Relaxed structures from a DFT study of Sn at the coincidence interface of Ir(111) with β-Si3N4(0001)

They can include metastable forms and reference structures, such as a clean host or a free molecule. Learned potentials proposed many of the starting structures, and made any amorphous part.

A periodic cell (Ir124N96Si72Sn), relaxed in r2SCAN with the first 67 atoms held:
293
Lattice="13.5935 0 0 -6.7967 11.7723 0 -0.6622 -0.2067 22.9038" pbc="T T T"
Ir -0.175 1.789 1.442
Ir 5.171 1.795 1.435
Ir 10.735 1.868 1.389
Ir 0.954 4.197 1.37
Ir -2.969 6.338 1.383
Ir -3.002 11.196 1.44
Ir -0.253 11.193 1.434
Ir 9.219 4.051 1.47
Ir 7.773 6.46 1.53
Ir -0.32 6.565 1.455
Ir 2.485 6.605 1.521
Ir 5.256 11.116 1.526
Ir -1.621 4.132 1.635
Ir 3.691 4.161 1.587
Ir 6.486 4.155 1.584
Ir -4.312 8.729 1.578
Ir 1.13 8.877 1.57
Ir 3.842 8.855 1.643
Ir -5.702 11.151 1.582
Ir 2.544 11.29 1.57
Ir 2.469 1.737 1.694
Ir 7.839 1.787 1.68
Ir 5.148 6.513 1.658
Ir 6.515 8.815 1.656
Ir -1.596 8.893 1.679
Si 2.797 -0.15 20.997
N 4.523 0.003 20.964
N 11.264 1.145 21
N 2.027 1.412 20.97
N 6.979 1.462 20.963
Si 5.244 1.575 20.997
N 0.154 5.288 21.009
N 8.917 5.367 21.014
N -2.249 8.92 20.965
N 1.953 9.21 21.017
N 6.962 9.413 21.047
Si -1.275 10.36 20.984
Si -1.239 2.528 21.108
Si 9.57 3.732 21.108
N 4.636 4.958 21.062
Si -1.589 5.54 21.111
Si 5.614 6.447 21.135
Si 2.742 7.613 21.112
Si 5.185 9.518 21.121
N -2.284 3.933 21.216
N 4.514 7.858 21.194
N 8.872 -0.081 22.366
Si 10.645 0.282 22.378
Si 7.887 1.444 22.43
Si 1.595 2.211 22.436
N 4.719 2.359 22.413
N 2.426 3.825 22.381
Si 4.23 4.003 22.446
Si 1.222 5.179 22.379
Si 8.481 6.345 22.387
N 6.786 6.453 22.375
N 2.162 6.594 22.355
N -4.546 8.063 22.375
Si -2.733 8.147 22.429
Si -5.604 9.538 22.435
Si 1.342 10.043 22.408
N -0.333 10.408 22.403
N 4.593 10.528 22.363
N -4.419 10.777 22.409
N -0.151 2.511 22.5
N 9.013 2.805 22.5
N -2.12 6.487 22.5
Ir 11.98 1.029 3.642
Ir 1.071 5.692 3.632
Ir 9.272 5.685 3.641
Ir 3.862 0.974 3.738
Ir 6.496 0.974 3.741
Ir 5.143 3.346 3.748
Ir -4.332 10.397 3.737
Ir 1.105 10.445 3.741
Ir -1.629 10.468 3.735
Ir 1.071 0.994 3.795
Ir 9.275 1.034 3.807
Ir -0.262 3.346 3.787
Ir 2.424 3.343 3.829
Ir 7.898 3.369 3.786
Ir 10.619 3.367 3.812
Ir -1.615 5.699 3.78
Ir 3.772 5.711 3.783
Ir 6.524 5.685 3.787
Ir -2.973 8.034 3.804
Ir -0.252 8.045 3.767
Ir 7.901 8.028 3.758
Ir 2.434 8.075 3.768
Ir 5.165 8.062 3.824
Ir 6.552 10.42 3.804
Ir 3.839 10.456 3.762
Ir 7.901 0.229 5.939
Ir -4.375 7.27 5.94
Ir -0.262 9.638 5.933
Ir -0.288 0.213 6
Ir 2.435 0.213 5.971
Ir 5.162 0.217 5.986
Ir 10.626 0.205 5.989
Ir -1.628 2.548 5.976
Ir 1.075 2.559 6.009
Ir 3.805 2.558 5.977
Ir 6.541 2.567 5.97
Ir 9.259 2.585 5.999
Ir -3.001 4.931 5.969
Ir -0.249 4.92 5.967
Ir 2.445 4.934 5.968
Ir 5.147 4.903 5.971
Ir 7.878 4.937 5.989
Ir -1.617 7.262 5.956
Ir 1.116 7.28 5.971
Ir 3.793 7.282 6.009
Ir 6.521 7.266 6.013
Ir -5.706 9.629 5.963
Ir -2.997 9.626 5.951
Ir 2.456 9.642 5.961
Ir 5.174 9.635 6.019
Ir -3.046 6.506 8.126
Ir -0.258 6.496 8.144
Ir -1.632 8.833 8.11
Ir 1.092 8.851 8.126
Ir -2.984 11.175 8.132
Ir -0.195 11.252 8.135
Ir -0.28 1.757 8.25
Ir 2.465 1.755 8.227
Ir 5.184 1.786 8.173
Ir 7.912 1.795 8.183
Ir 10.643 1.802 8.224
Ir 1.085 4.15 8.199
Ir 3.79 4.139 8.181
Ir 6.53 4.131 8.185
Ir -1.617 4.157 8.158
Ir 9.256 4.154 8.223
Ir 5.145 6.466 8.179
Ir -4.357 8.828 8.172
Ir 3.784 8.838 8.19
Ir 6.506 8.847 8.222
Ir -5.73 11.216 8.198
Ir 2.47 11.203 8.155
Ir 2.412 6.487 8.339
Ir 7.895 6.529 8.26
Ir 5.165 11.17 8.324
Ir -1.496 10.425 10.182
Ir 9.293 1.001 10.325
Ir 2.445 3.34 10.328
Ir -1.707 5.891 10.255
Ir -0.253 8.046 10.271
Ir 5.055 7.992 10.335
Ir -4.339 10.485 10.323
Ir 3.919 0.91 10.386
Ir 6.712 0.986 10.428
Ir -0.237 3.26 10.414
Ir 5.198 3.275 10.408
Ir 7.929 3.348 10.423
Ir 10.676 3.435 10.42
Ir 6.514 5.685 10.381
Ir 1.139 10.371 10.362
Ir 11.892 0.94 10.485
Ir 1.164 1.056 10.501
Ir 3.797 5.551 10.478
Ir 9.17 5.762 10.502
Ir 7.775 8.097 10.515
Ir 6.576 10.426 10.485
Ir 0.94 5.636 10.57
Ir 2.322 7.994 10.65
Ir 3.787 10.359 10.666
Sn -3.047 8.187 10.864
N 2.169 9.659 11.968
Si 5.185 1.845 12.415
N 7.021 9.285 12.355
Si 5.254 9.521 12.437
N 4.334 0.219 12.494
N 11.587 1.099 12.508
N 1.705 1.24 12.5
N 6.817 1.34 12.507
Si -1.165 2.584 12.499
Si 9.387 3.755 12.461
N -2.389 3.877 12.51
N 0.153 5.416 12.523
N 8.979 5.402 12.534
Si -1.567 5.529 12.508
Si 5.793 6.311 12.473
Si 3.23 6.902 12.507
N 4.782 7.822 12.472
Si -1.404 10.425 12.472
Si -4.193 11.555 12.452
N 4.261 5.405 12.648
N -2.299 8.97 12.678
N 9.091 0.052 13.684
Si 1.563 10.227 13.655
Si 10.873 0.216 13.781
Si 7.962 1.417 13.778
Si 1.473 2.301 13.821
N 2.21 3.915 13.77
N -4.543 7.864 13.841
Si -5.575 9.285 13.817
N -0.215 10.363 13.779
N 4.723 2.645 13.884
N 8.96 2.868 13.883
Si 3.92 4.192 13.888
Si 1.161 5.339 13.875
Si 8.396 6.246 13.885
N -2.084 6.416 13.931
N 2.241 6.75 13.908
N 4.775 10.361 13.877
N -4.573 10.694 13.909
N -0.229 2.621 13.954
N 6.644 6.33 13.954
Si -2.788 8.034 13.969
N 4.526 0.019 15.214
N 2.02 9.318 15.15
N 11.334 1.05 15.275
N 2.011 1.449 15.277
N 7 1.448 15.267
Si 5.241 1.665 15.264
Si -1.252 2.507 15.334
Si 9.527 3.738 15.309
N -2.305 3.926 15.306
N 4.494 5.007 15.336
N 0.191 5.39 15.332
N 8.841 5.363 15.334
Si -1.576 5.544 15.347
Si 5.566 6.413 15.334
Si 2.74 7.693 15.27
N 4.518 7.853 15.251
N 7.008 9.28 15.274
Si 5.252 9.473 15.298
Si -1.211 10.345 15.262
Si -4.05 11.602 15.288
N -2.243 8.899 15.373
Si 1.546 10.164 16.646
N 9.055 0.01 16.671
Si 10.82 0.192 16.702
Si 8.001 1.44 16.696
Si 1.526 2.321 16.715
N 4.756 2.513 16.719
N 2.247 3.947 16.729
Si 1.206 5.39 16.739
Si 8.328 6.231 16.75
N 2.223 6.852 16.725
N -4.543 7.855 16.745
Si -5.591 9.289 16.72
N -0.219 10.331 16.693
N 4.754 10.342 16.732
N -4.564 10.742 16.722
N -0.245 2.486 16.763
N 9.032 2.885 16.75
Si 4.012 4.128 16.754
N -2.055 6.416 16.782
N 6.557 6.407 16.769
Si -2.776 8.038 16.773
N 4.52 0.007 18.118
N 11.328 1.042 18.15
N 2.012 1.448 18.149
N 7.014 1.458 18.139
Si 5.241 1.631 18.144
N 2.022 9.296 18.114
Si -1.224 10.346 18.134
Si -4.046 11.596 18.149
Si -1.239 2.49 18.199
Si 9.545 3.743 18.193
N -2.282 3.926 18.224
N 4.532 4.98 18.192
N 0.21 5.394 18.176
N 8.804 5.356 18.181
Si -1.558 5.546 18.211
Si 5.562 6.43 18.209
Si 2.751 7.677 18.173
N 4.516 7.859 18.197
N -2.257 8.895 18.181
N 7.001 9.315 18.164
Si 5.231 9.481 18.185
N 9.054 0.002 19.613
Si 10.818 0.195 19.585
Si 8.013 1.447 19.572
Si 1.522 2.32 19.584
N -0.249 2.481 19.641
N 4.749 2.496 19.581
N 9.041 2.895 19.637
N 2.257 3.944 19.646
Si 4.038 4.119 19.625
Si 1.205 5.379 19.602
Si 8.32 6.229 19.608
N -2.048 6.412 19.647
N 6.562 6.431 19.637
N 2.252 6.808 19.608
N -4.559 7.857 19.643
Si -2.786 8.029 19.595
Si -5.604 9.312 19.608
Si 1.528 10.145 19.569
N -0.23 10.336 19.564
N 4.729 10.345 19.616
N -4.553 10.737 19.581

A periodic cell (Ir124N96Si72Sn), relaxed in r2SCAN with the first 67 atoms held:
293
Lattice="13.5935 0 0 -6.7967 11.7723 0 -0.6622 -0.2067 22.9038" pbc="T T T"
Ir -0.175 1.789 1.442
Ir 5.171 1.795 1.435
Ir 10.735 1.868 1.389
Ir 0.954 4.197 1.37
Ir -2.969 6.338 1.383
Ir -3.002 11.196 1.44
Ir -0.253 11.193 1.434
Ir 9.219 4.051 1.47
Ir 7.773 6.46 1.53
Ir -0.32 6.565 1.455
Ir 2.485 6.605 1.521
Ir 5.256 11.116 1.526
Ir -1.621 4.132 1.635
Ir 3.691 4.161 1.587
Ir 6.486 4.155 1.584
Ir -4.312 8.729 1.578
Ir 1.13 8.877 1.57
Ir 3.842 8.855 1.643
Ir -5.702 11.151 1.582
Ir 2.544 11.29 1.57
Ir 2.469 1.737 1.694
Ir 7.839 1.787 1.68
Ir 5.148 6.513 1.658
Ir 6.515 8.815 1.656
Ir -1.596 8.893 1.679
Si 2.797 -0.15 20.997
N 4.523 0.003 20.964
N 11.264 1.145 21
N 2.027 1.412 20.97
N 6.979 1.462 20.963
Si 5.244 1.575 20.997
N 0.154 5.288 21.009
N 8.917 5.367 21.014
N -2.249 8.92 20.965
N 1.953 9.21 21.017
N 6.962 9.413 21.047
Si -1.275 10.36 20.984
Si -1.239 2.528 21.108
Si 9.57 3.732 21.108
N 4.636 4.958 21.062
Si -1.589 5.54 21.111
Si 5.614 6.447 21.135
Si 2.742 7.613 21.112
Si 5.185 9.518 21.121
N -2.284 3.933 21.216
N 4.514 7.858 21.194
N 8.872 -0.081 22.366
Si 10.645 0.282 22.378
Si 7.887 1.444 22.43
Si 1.595 2.211 22.436
N 4.719 2.359 22.413
N 2.426 3.825 22.381
Si 4.23 4.003 22.446
Si 1.222 5.179 22.379
Si 8.481 6.345 22.387
N 6.786 6.453 22.375
N 2.162 6.594 22.355
N -4.546 8.063 22.375
Si -2.733 8.147 22.429
Si -5.604 9.538 22.435
Si 1.342 10.043 22.408
N -0.333 10.408 22.403
N 4.593 10.528 22.363
N -4.419 10.777 22.409
N -0.151 2.511 22.5
N 9.013 2.805 22.5
N -2.12 6.487 22.5
Ir 11.98 1.026 3.633
Ir 1.072 5.694 3.631
Ir 9.274 5.688 3.648
Ir 3.862 0.975 3.74
Ir 6.496 0.974 3.743
Ir 5.147 3.346 3.748
Ir 1.103 10.446 3.733
Ir -1.623 10.468 3.736
Ir 1.07 0.992 3.795
Ir 9.276 1.037 3.807
Ir -0.263 3.35 3.795
Ir 2.429 3.345 3.828
Ir 7.901 3.369 3.789
Ir 10.617 3.367 3.806
Ir -1.616 5.701 3.784
Ir 3.772 5.711 3.784
Ir 6.527 5.686 3.79
Ir -2.968 8.032 3.809
Ir -0.251 8.049 3.776
Ir 7.905 8.027 3.769
Ir 2.434 8.074 3.767
Ir 5.167 8.06 3.826
Ir -4.33 10.39 3.751
Ir 3.835 10.448 3.771
Ir 6.548 10.422 3.798
Ir 7.903 0.227 5.938
Ir -3.004 9.635 5.941
Ir 2.469 9.65 5.943
Ir -0.28 0.205 6.01
Ir 2.433 0.215 5.968
Ir 5.167 0.218 5.989
Ir 10.633 0.209 5.983
Ir -1.63 2.539 5.968
Ir 1.08 2.552 6.005
Ir 3.809 2.558 5.978
Ir 6.544 2.568 5.971
Ir 9.265 2.591 6.007
Ir -2.991 4.941 5.988
Ir -0.244 4.902 5.957
Ir 2.446 4.934 5.971
Ir 5.151 4.903 5.973
Ir 7.887 4.941 5.989
Ir -4.361 7.268 5.957
Ir -1.609 7.264 5.966
Ir 1.121 7.276 5.988
Ir 3.793 7.28 6.015
Ir 6.526 7.268 6.019
Ir -5.702 9.629 5.977
Ir -0.263 9.631 5.957
Ir 5.185 9.632 6.023
Ir -0.266 6.486 8.129
Ir -1.633 8.846 8.11
Ir 1.102 8.855 8.123
Ir -2.985 11.179 8.126
Ir -0.191 11.246 8.146
Ir 2.477 11.203 8.141
Ir -0.278 1.756 8.25
Ir 2.468 1.754 8.226
Ir 5.187 1.786 8.177
Ir 7.91 1.802 8.182
Ir 10.646 1.794 8.214
Ir -1.607 4.147 8.151
Ir 1.092 4.141 8.198
Ir 3.797 4.137 8.176
Ir 6.536 4.136 8.183
Ir 9.263 4.165 8.227
Ir 5.149 6.463 8.188
Ir -3.037 6.551 8.211
Ir -4.36 8.833 8.226
Ir 3.787 8.836 8.193
Ir 6.514 8.845 8.225
Ir -5.715 11.216 8.22
Ir 7.901 6.519 8.259
Ir 5.166 11.165 8.326
Ir 2.4 6.487 8.36
Ir -1.498 10.444 10.183
Ir 9.288 1.011 10.325
Ir 2.461 3.323 10.332
Ir -1.685 5.77 10.253
Ir 5.081 7.99 10.334
Ir -4.332 10.46 10.343
Ir 3.907 0.924 10.396
Ir 6.708 0.984 10.44
Ir -0.254 3.265 10.407
Ir 5.214 3.289 10.409
Ir 7.934 3.362 10.417
Ir 10.675 3.401 10.423
Ir 6.531 5.68 10.388
Ir 1.181 10.432 10.352
Ir 11.901 0.928 10.484
Ir 1.158 1.047 10.493
Ir 3.804 5.557 10.481
Ir 9.216 5.813 10.507
Sn -0.306 8.018 10.538
Ir 7.828 8.106 10.503
Ir 6.577 10.424 10.505
Ir 1.031 5.532 10.613
Ir -3.02 8.186 10.564
Ir 2.316 8 10.68
Ir 3.798 10.349 10.661
N 2.193 9.681 11.973
Si 5.174 1.84 12.414
N 7.013 9.305 12.362
Si 5.247 9.517 12.446
N 4.309 0.214 12.498
N 11.586 1.077 12.509
N 1.681 1.236 12.499
N 6.804 1.333 12.509
Si -1.174 2.565 12.499
N -2.405 3.846 12.516
Si 9.368 3.754 12.453
N 0.149 5.399 12.544
N 8.992 5.412 12.527
Si -1.576 5.494 12.511
Si 5.786 6.302 12.473
Si 3.222 6.892 12.517
N 4.782 7.816 12.472
N -2.338 8.912 12.506
Si -1.458 10.411 12.457
Si -4.217 11.554 12.454
N 4.256 5.399 12.653
Si 1.552 10.228 13.646
N 9.075 0.053 13.689
N -0.245 10.33 13.748
Si 10.862 0.21 13.785
Si 7.95 1.42 13.779
Si 1.462 2.294 13.824
N 2.205 3.904 13.781
N -4.571 7.861 13.836
Si -5.585 9.284 13.817
N 4.715 2.637 13.884
N 8.939 2.874 13.88
Si 3.914 4.185 13.893
Si 1.158 5.325 13.889
Si 8.387 6.246 13.878
N -2.093 6.407 13.906
N 2.237 6.737 13.921
Si -2.822 8.017 13.855
N 4.757 10.354 13.882
N -4.574 10.686 13.91
N -0.238 2.615 13.954
N 6.635 6.318 13.953
N 2.006 9.315 15.142
N 4.52 0.012 15.211
Si -1.228 10.327 15.241
N 11.322 1.049 15.276
N 2.004 1.442 15.278
N 6.991 1.443 15.267
Si 5.232 1.658 15.265
Si -1.262 2.507 15.333
Si 9.517 3.739 15.305
N -2.314 3.927 15.3
N 4.488 5.001 15.339
N 0.181 5.386 15.338
N 8.834 5.364 15.329
Si -1.586 5.548 15.335
Si 5.559 6.408 15.335
Si 2.732 7.69 15.272
N 4.51 7.849 15.253
N -2.265 8.884 15.29
N 6.997 9.283 15.274
Si 5.242 9.47 15.302
Si -4.055 11.597 15.288
Si 1.533 10.159 16.64
N 9.045 0.006 16.671
Si 10.81 0.19 16.703
Si 7.994 1.439 16.695
Si 1.518 2.318 16.714
N 4.749 2.509 16.719
N 9.025 2.884 16.747
N 2.24 3.945 16.731
Si 1.198 5.389 16.742
Si 8.323 6.232 16.745
N 2.217 6.851 16.729
N -4.551 7.856 16.734
Si -2.785 8.041 16.724
Si -5.598 9.287 16.717
N -0.233 10.316 16.674
N 4.745 10.34 16.734
N -4.567 10.738 16.721
N -0.252 2.484 16.762
Si 4.006 4.125 16.756
N -2.061 6.42 16.768
N 6.551 6.406 16.768
N 4.516 0.005 18.115
N 11.321 1.043 18.15
N 2.007 1.446 18.149
N 7.009 1.456 18.139
Si 5.236 1.629 18.144
N 2.014 9.295 18.11
Si -1.231 10.342 18.122
Si -4.05 11.594 18.148
Si -1.244 2.491 18.198
Si 9.541 3.744 18.19
N -2.286 3.929 18.218
N 4.528 4.979 18.193
N 0.204 5.396 18.177
N 8.801 5.357 18.178
Si -1.565 5.551 18.203
Si 5.559 6.429 18.209
Si 2.747 7.677 18.174
N 4.511 7.859 18.198
N -2.265 8.893 18.15
N 6.997 9.315 18.164
Si 5.227 9.481 18.186
N 9.05 0.001 19.614
Si 10.815 0.194 19.586
Si 8.012 1.447 19.571
Si 1.52 2.319 19.583
N -0.252 2.481 19.639
N 4.747 2.496 19.582
N 9.04 2.896 19.636
N 2.254 3.944 19.646
Si 4.036 4.118 19.626
Si 1.202 5.379 19.601
Si 8.32 6.23 19.606
N -2.049 6.415 19.643
N 6.561 6.431 19.636
N 2.249 6.808 19.609
N -4.559 7.859 19.638
Si -2.786 8.033 19.581
Si -5.606 9.312 19.607
Si 1.523 10.143 19.567
N -0.236 10.332 19.556
N 4.727 10.345 19.617
N -4.554 10.737 19.581

A periodic cell (Ir124N96Si72Sn), relaxed in r2SCAN with the first 67 atoms held:
293
Lattice="13.5935 0 0 -6.7967 11.7723 0 -0.6622 -0.2067 22.9038" pbc="T T T"
Ir -0.175 1.789 1.442
Ir 5.171 1.795 1.435
Ir 10.735 1.868 1.389
Ir 0.954 4.197 1.37
Ir -2.969 6.338 1.383
Ir -3.002 11.196 1.44
Ir -0.253 11.193 1.434
Ir 9.219 4.051 1.47
Ir 7.773 6.46 1.53
Ir -0.32 6.565 1.455
Ir 2.485 6.605 1.521
Ir 5.256 11.116 1.526
Ir -1.621 4.132 1.635
Ir 3.691 4.161 1.587
Ir 6.486 4.155 1.584
Ir -4.312 8.729 1.578
Ir 1.13 8.877 1.57
Ir 3.842 8.855 1.643
Ir -5.702 11.151 1.582
Ir 2.544 11.29 1.57
Ir 2.469 1.737 1.694
Ir 7.839 1.787 1.68
Ir 5.148 6.513 1.658
Ir 6.515 8.815 1.656
Ir -1.596 8.893 1.679
Si 2.797 -0.15 20.997
N 4.523 0.003 20.964
N 11.264 1.145 21
N 2.027 1.412 20.97
N 6.979 1.462 20.963
Si 5.244 1.575 20.997
N 0.154 5.288 21.009
N 8.917 5.367 21.014
N -2.249 8.92 20.965
N 1.953 9.21 21.017
N 6.962 9.413 21.047
Si -1.275 10.36 20.984
Si -1.239 2.528 21.108
Si 9.57 3.732 21.108
N 4.636 4.958 21.062
Si -1.589 5.54 21.111
Si 5.614 6.447 21.135
Si 2.742 7.613 21.112
Si 5.185 9.518 21.121
N -2.284 3.933 21.216
N 4.514 7.858 21.194
N 8.872 -0.081 22.366
Si 10.645 0.282 22.378
Si 7.887 1.444 22.43
Si 1.595 2.211 22.436
N 4.719 2.359 22.413
N 2.426 3.825 22.381
Si 4.23 4.003 22.446
Si 1.222 5.179 22.379
Si 8.481 6.345 22.387
N 6.786 6.453 22.375
N 2.162 6.594 22.355
N -4.546 8.063 22.375
Si -2.733 8.147 22.429
Si -5.604 9.538 22.435
Si 1.342 10.043 22.408
N -0.333 10.408 22.403
N 4.593 10.528 22.363
N -4.419 10.777 22.409
N -0.151 2.511 22.5
N 9.013 2.805 22.5
N -2.12 6.487 22.5
Ir 11.979 1.025 3.635
Ir 1.072 5.692 3.636
Ir 9.273 5.684 3.643
Ir 3.865 0.969 3.736
Ir 6.499 0.97 3.743
Ir 5.147 3.344 3.746
Ir -4.332 10.39 3.74
Ir 1.107 10.444 3.738
Ir -1.623 10.466 3.737
Ir 1.071 0.992 3.801
Ir 9.277 1.033 3.808
Ir -0.264 3.342 3.781
Ir 2.428 3.34 3.822
Ir 7.903 3.365 3.788
Ir 10.618 3.362 3.807
Ir -1.617 5.695 3.783
Ir 3.775 5.707 3.774
Ir 6.529 5.683 3.786
Ir -2.97 8.029 3.808
Ir -0.251 8.044 3.767
Ir 7.905 8.025 3.767
Ir 2.434 8.077 3.766
Ir 5.164 8.06 3.832
Ir 6.551 10.419 3.801
Ir 3.839 10.455 3.761
Ir 7.903 0.221 5.937
Ir -1.616 7.259 5.947
Ir -2.995 9.625 5.943
Ir -0.265 9.625 5.947
Ir -0.283 0.194 6.004
Ir 2.437 0.203 5.963
Ir 5.167 0.213 5.989
Ir 10.629 0.2 5.985
Ir -1.626 2.545 5.973
Ir 1.08 2.544 5.99
Ir 3.811 2.554 5.972
Ir 6.544 2.562 5.97
Ir 9.261 2.584 6.005
Ir -2.991 4.931 5.983
Ir -0.25 4.913 5.965
Ir 2.449 4.927 5.963
Ir 5.152 4.899 5.97
Ir 7.884 4.936 5.99
Ir -4.366 7.261 5.951
Ir 1.123 7.272 5.975
Ir 3.799 7.276 6
Ir 6.528 7.263 6.009
Ir -5.697 9.62 5.977
Ir 2.455 9.636 5.967
Ir 5.183 9.629 6.017
Ir -0.258 6.487 8.138
Ir -1.64 8.823 8.104
Ir 1.09 8.829 8.141
Ir -2.99 11.171 8.124
Ir -0.193 11.244 8.141
Ir -0.275 1.735 8.22
Ir 2.471 1.74 8.208
Ir 5.19 1.779 8.17
Ir 7.912 1.789 8.188
Ir 10.643 1.79 8.217
Ir -1.607 4.146 8.162
Ir 1.095 4.117 8.164
Ir 3.794 4.135 8.179
Ir 6.536 4.126 8.187
Ir 9.26 4.156 8.223
Ir -3.052 6.534 8.183
Ir 5.159 6.463 8.183
Ir -4.352 8.823 8.226
Ir 3.795 8.834 8.188
Ir 6.511 8.837 8.227
Ir -5.715 11.211 8.218
Ir 2.474 11.194 8.152
Ir 2.439 6.484 8.268
Ir 7.9 6.517 8.255
Ir 5.169 11.162 8.323
Ir -1.498 10.414 10.172
Ir 9.29 0.99 10.323
Ir 2.493 3.288 10.321
Ir -1.697 5.811 10.261
Ir 5.076 7.989 10.336
Ir -0.312 8.082 10.271
Ir -4.342 10.447 10.347
Ir 3.927 0.894 10.384
Ir 6.716 0.968 10.441
Ir -0.285 3.234 10.368
Ir 5.207 3.27 10.409
Ir 7.949 3.35 10.421
Ir 10.674 3.423 10.42
Ir 6.535 5.677 10.394
Ir 1.16 10.365 10.361
Ir 11.897 0.926 10.493
Ir 1.167 1.054 10.481
Ir 3.825 5.545 10.478
Ir 9.196 5.802 10.492
Ir 7.838 8.105 10.485
Ir 6.579 10.415 10.499
Ir -2.929 8.195 10.58
Ir 2.31 7.949 10.666
Ir 3.789 10.352 10.665
Sn 0.976 5.597 10.787
N 2.155 9.643 11.974
Si 5.178 1.839 12.413
N 7.013 9.323 12.361
Si 5.251 9.537 12.444
Si -1.435 10.389 12.441
Si -4.203 11.567 12.448
N 4.327 0.206 12.487
N 11.584 1.095 12.514
N 1.715 1.268 12.488
N 6.812 1.339 12.504
Si -1.176 2.587 12.501
Si 9.366 3.764 12.46
N -2.412 3.863 12.518
N 8.992 5.421 12.531
Si -1.604 5.522 12.534
Si 5.806 6.312 12.477
N 4.802 7.833 12.48
N -2.333 8.898 12.492
Si 3.263 6.927 12.552
N 0.103 5.403 12.695
N 4.265 5.416 12.654
Si 1.544 10.22 13.645
N 9.073 0.048 13.684
N -0.247 10.332 13.749
Si 10.859 0.219 13.785
Si 7.954 1.42 13.779
Si 1.467 2.308 13.824
N 2.206 3.927 13.796
N -4.574 7.877 13.834
Si -5.585 9.3 13.812
N 4.716 2.644 13.88
N 8.941 2.876 13.883
Si 3.921 4.196 13.895
Si 8.394 6.256 13.881
N -2.125 6.416 13.938
N 2.25 6.744 13.938
Si -2.826 8.025 13.86
N 4.757 10.364 13.884
N -4.574 10.705 13.904
N -0.235 2.614 13.956
Si 1.155 5.339 13.98
N 6.642 6.328 13.961
N 2.005 9.319 15.149
N 4.52 0.024 15.211
Si -1.23 10.339 15.239
N 11.319 1.056 15.277
N 6.992 1.447 15.266
N 2.007 1.456 15.278
Si 5.234 1.666 15.264
Si -1.26 2.511 15.335
Si 9.518 3.744 15.307
N -2.312 3.932 15.305
N 4.494 5.008 15.342
N 8.835 5.369 15.333
Si 5.564 6.417 15.34
Si 2.737 7.701 15.29
N 4.514 7.859 15.259
N -2.27 8.899 15.29
N 6.999 9.297 15.272
Si 5.245 9.482 15.302
Si -4.054 11.609 15.287
N 0.176 5.399 15.405
Si -1.594 5.557 15.356
Si 1.532 10.166 16.643
N 9.045 0.012 16.672
Si 10.809 0.196 16.704
Si 7.995 1.444 16.695
Si 1.52 2.325 16.717
N 4.752 2.516 16.719
N 9.025 2.889 16.749
N 2.244 3.954 16.744
Si 8.326 6.238 16.747
N 2.224 6.856 16.744
N -4.553 7.864 16.734
Si -2.788 8.051 16.727
Si -5.598 9.296 16.715
N -0.234 10.323 16.674
N 4.745 10.348 16.736
N -4.567 10.747 16.719
N -0.251 2.487 16.764
Si 4.01 4.131 16.76
Si 1.203 5.397 16.784
N -2.068 6.429 16.785
N 6.554 6.413 16.773
N 4.517 0.01 18.116
N 2.009 1.45 18.15
N 7.01 1.46 18.139
Si 5.237 1.633 18.144
N 2.015 9.301 18.113
Si -1.231 10.348 18.123
Si -4.049 11.599 18.148
N 11.32 1.048 18.151
Si -1.244 2.495 18.2
Si 9.541 3.748 18.191
N -2.285 3.933 18.221
N 4.532 4.984 18.196
N 0.203 5.402 18.204
N 8.802 5.361 18.179
Si -1.567 5.557 18.213
Si 5.561 6.434 18.212
Si 2.752 7.685 18.183
N 4.515 7.865 18.203
N -2.267 8.9 18.153
N 6.998 9.321 18.163
Si 5.229 9.487 18.187
N 9.05 0.004 19.615
Si 10.815 0.197 19.586
Si 8.012 1.449 19.571
Si 1.52 2.321 19.585
N -0.252 2.483 19.641
N 4.747 2.497 19.582
N 9.039 2.898 19.636
Si 4.038 4.12 19.627
Si 1.206 5.382 19.614
Si 8.32 6.232 19.607
N -2.053 6.419 19.649
N 6.562 6.434 19.638
N 2.253 6.81 19.613
N -4.56 7.862 19.638
Si -2.788 8.037 19.581
Si -5.606 9.315 19.606
Si 1.523 10.147 19.569
N -0.236 10.335 19.557
N 4.728 10.349 19.618
N -4.554 10.739 19.58
N 2.256 3.946 19.651
